fluorinated wurtzite ZnO(10-10), with 11.9 F per nm², surface O atom (bonded to 4 Zn; 1.7 Å below the adsorbate-free surface's top heavy atom) beside reacted XeF2 (split into FXe (on O) and F (on Zn)), coverage 0.75 per nm² by r2SCAN ΔSCF on r2SCAN+rVV10 geometries (remark: its lab check passed, but had no case like this; the surface is metastable, as it has a lower form; other products may be lower) -> BE(O 1s) relative to E_vac of the surface prior to adsorption (single-line experimental calibration) 537.09 eV, XPS chemical shift of O 1s from the substrate component -0.09 eV, initial-state part of BE(O 1s) − BE(substrate O 1s) -0.21 eV, final-state contribution to the O 1s core-level shift relative to the substrate peak 0.12 eV
aqueous cleavage of the Si-H bond of Si(OSiH3)(SiH3)2-H (a cluster model of silicon's native oxide) by acid hydrolysis with H3O⁺, 3 further explicit waters, etchant at 1 mol/L, direct path with no adduct by DLPNO-CCSD(T)/CBS//B3LYP-D4 plus ωB97M-V/SMD solvation (remark: this method missed its lab check; a structure keeps a stray imaginary mode; probably too high, as the hydronium must stay beside the bond) -> effective activation Gibbs energy at 25 °C (maximum rise above the lowest preceding minimum, reactants included) 140.6 kJ mol⁻¹, base-10 logarithm of the per-bond Eyring rate in s⁻¹ at 25 °C and an etchant concentration of 1 mol L⁻¹ -11.8
NiSi2 (space group Fm-3m), Sc migration by the vacancy mechanism, starting from Sc on Ni's site and a vacancy of Ni, whose lowest pair has Sc moved to Si's site, rich limits set by the pure elements or spontaneous vacancies, ignoring other compounds by RPBE on r2SCAN geometries (remark: the same calculation in r2SCAN missed its lab check; an upper bound; diffusion in real samples may be far faster) -> diffusion activation energy at the equilibrium vacancy concentration under Ni-rich conditions 3.58 eV, diffusion activation energy at the equilibrium vacancy concentration under Si-rich conditions 2.64 eV
Co interstitial defect in hydrogenated amorphous silicon nitride with excess Si (SiN:H, 13 at.% H), mean over cells' lowest sites by r2SCAN (remark: not checked against measurements; the glass is a bond-switching model; charge or spin leaves the guest in some cells; an electronic state is unsure; inside a band) -> (+3/+2) CTL above the VBM -0.48 eV
the gas-phase ion-pair formation e⁻ + BMe3(thf) → BMe2(thf)⁺ + CH3⁻ + e⁻, thf: tetrahydrofuran by ωB97M-V//ωB97X-D3(BJ) (remark: not checked against measurements) -> thermochemical onset at 0 K 7.98 eV
Si(100)-(2×1), with one H on each dimer atom, etch step (*Si)2(*SiH)SiH + H(g) → (*Si)(*SiH)SiH2 + *Si• (H• breaking the Si-Si back bond; biaxially strained by -2%), 1.14 nm² cell by r2SCAN+rVV10 (remark: this method missed its lab check on barriers; for an etchant aimed at that atom, though a free one may go elsewhere; no saddle was found; semilocal DFT tends to lower or remove radicals' barriers) -> energy barrier measured from the path's initial state 0.00 eV
the reaction SiH3OC(CH3)(CHC(CH3)(O))* → acac* + SiH3* on Pt(111), acac: acetylacetonate by r2SCAN+rVV10//rev-vdW-DF2 (remark: not checked against measurements; a lower, chelated state may have been missed) -> ΔE_r (each adsorbed species calculated separately) -0.50 eV
•Si≡O3 defect near the interface of SiO2 on Si-strained Si0.75Ge0.25(110), 4.3 Å into the amorphous SiO2 from interface 2, total charge 0, reaction: Si• + HCl → Si-Cl + H by r2SCAN + harmonic transition-state theory (remark: one path at one site in one model; an end point may not be fully relaxed; a higher saddle may be missing; only H's modes are counted, with one too many at the saddle; no tunnelling; not checked against measurements) -> forward-rate isotope ratio, H over D, at T = 125 °C 1.0, forward-rate isotope ratio, H over D, at T = 400 °C 1.0, kinetic isotope effect on the reverse rate constant, k_H/k_D, at 125 °C 0.3, kinetic isotope effect on the reverse rate constant, k_H/k_D, at 400 °C 0.6
rutile (TiO2), Ti-site Tc, charge -1, spin 1, about D2h symmetry by r2SCAN on HSE06 geometries -> total oxygen spin population 0.35 electrons, total technetium spin population 1.66 electrons, total titanium spin population -0.01 electrons
amorphous In-Ga-Zn oxide (In:Ga:Zn = 1:1:2), O atom (bonded to 2 In and 2 Ga; to 1 In and 2 Ga without the defect; 3.05 Å from the defect) at an O vacancy (charge +2; the missing O was bonded to 1 In and 2 Zn; nearest metals Zn at 2.0 Å, Zn at 2.4 Å, In at 2.7 Å, Ga at 3.1 Å and Ga at 3.5 Å) by HSE06 on r2SCAN geometries (remark: such values missed their lab check; a learned potential made the glass) -> ¹⁷O C_Q -3.78 MHz
reaction AlH3(N(CH3)3)* → AlH2(N(CH3)3)* + H* on Mo(110) precovered with 3.6 N(CH3)2 per nm², 1.12 nm² cell by harmonic transition-state theory on RPBE//rev-vdW-DF2 (remark: the layer rearranges into a higher form than its reference, and a lower one may exist; it may split as it lands; may be too fast, as any rise to the separated fragments isn't counted) -> log10 of the rate constant of the forward reaction in s⁻¹ at 200 °C 12.6, log10 of the rate constant of the forward reaction in s⁻¹ at 300 °C 12.7, log10 of the rate constant of the forward reaction in s⁻¹ at 400 °C 12.8
amorphous ternary oxide containing indium and gallium in a mole ratio of 1 to 5, O atom (bonded to 3 Ga; 2.82 Å from the defect) at an O vacancy holding two H (charge +2; as one H on metal and a hydroxyl; the missing O was bonded to 3 Ga; nearest metals Ga at 1.8 Å, Ga at 2.1 Å, Ga at 2.1 Å, Ga at 3.1 Å and Ga at 3.6 Å) by HSE06 on r2SCAN geometries (remark: such values missed their lab check; a learned potential made the glass) -> ¹⁷O C_Q 5.82 MHz
zinc-blende GaP (space group #216), gallium–phosphorus divacancy, charge 0, atom: P with 4 Ga at 2.31 to 2.41 Å, 3.9 Å from the defect by HSE06 ΔSCF on r2SCAN geometries (remark: such values missed their lab check, which had only other elements; one k-point can split like atoms by about 0.3 eV) -> P 2p core-level shift relative to the perfect crystal 0.39 eV
amorphous In-Ga-Zn oxide (In:Ga:Zn = 5:1:6), O atom (bonded to 1 In and 3 Zn; 2.73 Å from the defect) at an O vacancy holding two H (charge 0; as two H on metals; the missing O was bonded to 4 Zn; nearest metals Zn at 1.9 Å, Zn at 1.9 Å, Zn at 1.9 Å, Zn at 2.2 Å and Ga at 3.5 Å) by LAK on r2SCAN geometries (remark: such values missed their lab check; a learned potential made the glass; the sign means little, as η is near 1) -> ¹⁷O C_Q -2.42 MHz
cubic BAs (space group F-43m), C on As's site next to a vacancy of B, in its lowest form at each charge by HSE06 (remark: the spin is unsure; not checked against measurements) -> (-1/-2) CTL above the VBM 1.11 eV, dε(-1/-2)/dP, referenced to the VBM -3 meV/GPa, pressure coefficient of the depth of the (-1/-2) charge transition level below the conduction band edge -4 meV/GPa
low quartz (SiO2), Si-site Bi, charge 0, spin 1/2, about C1 symmetry, nucleus: Bi with 4 O at 2.02 to 2.11 Å, part of the defect, 2.11 Å from the atom with the most spin by HSE06 (remark: the isotropic part lacks core polarization) -> Fermi contact hyperfine coupling of ²⁰⁹Bi 22223 MHz, anisotropic ²⁰⁹Bi hyperfine constant b (A∥ = a + 2b) -68.5 MHz
Al(EtCp)Cl adsorbed on Al-terminated Ni2Al3(10-11) by rev-vdW-DF2 -> ΔΦ upon adsorption (1 adsorbate per 1.21 nm²) 0.11 eV, highest unscaled harmonic adsorbate frequency ω_max 3065 cm⁻¹
In-for-Nb substitution in amorphous Ni60Nb40, mean over sites by r2SCAN (remark: this method missed its lab check; a learned potential made the glass; only 2 sites gave a value; sites were chosen for an easy hop of the host's atom) -> activation energy of the vacancy hop relative to that of Nb itself (difference in barriers minus vacancy binding) -0.46 eV
Zr_Si defect 3.0 Å beneath the Co/Si-terminated (100) surface of CoSi by BEEF-vdW on rescaled rev-vdW-DF2 geometries (remark: the same calculation in rev-vdW-DF2 missed its lab check on pure metals; the clean slab may be magnetic) -> substitution energy of Zr for Si relative to bulk Zr and bulk Si 1.25 eV
hydroxylated m-HfO2(-111) surface (OH coverage: 2.3 nm⁻² terminal, 2.3 nm⁻² bridging), band of the skeletal bend at Mo bonded to five F and two O (mixed with the skeletal bend at Hf bonded to F and six O; the lower in wavenumber of 2 such; one mode per cell) at the reacting site after the step O-H* + MoF6 → O-MoF5* + HF, 1.3 nm² cell by rev-vdW-DF2 (remark: not checked against measurements; other bonds also changed, which the equation doesn't show; the product may have lower forms; less sure, as it couples to atoms that were held) -> infrared intensity I_⊥ (per cell, field perpendicular to the surface plane) 0.9 km/mol
Ti3SiC2 (space group P63/mmc), Ge migration by the vacancy mechanism, on Si's site, paired with a vacancy of Si by r2SCAN (remark: not checked against measurements; activation energies built on it missed their lab check) -> activation energy for migration within the (001) plane 0.67 eV, E_saddle,max (solute hops) − E_min (solute–vacancy pair) 0.67 eV
amorphous Ga-Zn oxide (Ga:Zn = 1:5), O atom (neighbours Ga at 1.89 Å (which has 4 O), Zn at 1.89 Å (3 O), Zn at 2.01 Å (4 O), Zn at 2.06 Å (4 O)), defect-free, quenched sample 2, 1 eV broadening, energy scale calibrated to ZnO's measured peak by r2SCAN with half a core hole (remark: such values missed their lab check; a learned potential made the glass) -> rising-edge energy at 0.25 Mb in the O K-edge absorption spectrum 532.37 eV, spectral centroid E_c of the oxygen K-edge absorption in the range 528 to 548 eV 539.32 eV, O K-edge XANES peak energy (peak 1 of 3) 535.2 eV, O K-edge absorption peak energy (2nd of 3 peaks) 538.0 eV, energy of the 3rd of 3 peaks in the O K-edge XAS spectrum 543.0 eV
SiCl4(ads) → SiCl3(ads) + Cl(ads) over Cl-precovered (6.9 per nm²) Ni/Si-terminated NiSi(111), 1.16 nm² cell by harmonic transition-state theory on optB88-vdW//rev-vdW-DF2 (remark: the same calculation in rev-vdW-DF2 missed its lab check on clean surfaces' barriers; the saddle has no imaginary mode on a rigid slab; the saddle is mainly another motion than the bond's breaking; may be too fast, as any rise to the separated fragments isn't counted) -> log10 of the rate constant of the forward reaction in s⁻¹ at 200 °C -9.9, log10 of the rate constant of the forward reaction in s⁻¹ at 300 °C -6.1, log10 of the rate constant of the forward reaction in s⁻¹ at 400 °C -3.4, log10(s_r) at 300 °C, with s_r the reactive sticking coefficient without blocking by the layer -17.6
monoclinic ZrO2, defect pair of Zr-site Ti and an O vacancy, charge 0, spin 1, on the O site with 3 Zr at a mean 2.09 Å, about C1 symmetry, nucleus: Zr with 6 O at 2.04 to 2.16 Å, 4.14 Å from the atom with the most spin by r2SCAN on HSE06 geometries (remark: not checked against measurements) -> e²qQ/h (⁹¹Zr) -66.0 MHz